Computed values

compound  symmetry  system  theory  result
rock-salt NaF  Fm-3m  +2% uniaxial strain along [110]  vdW-DF-cx  energy relative to the unstrained cell 1.044 meV/atom; uniaxial stress, positive in tension 1.316 GPa
VGaC2  P3m1, no. 156  +2% biaxial strain in the (0001) plane  GGA-PBE  energy relative to the unstrained cell 7.416 meV/atom; mean in-plane stress, positive in tension 5.397 GPa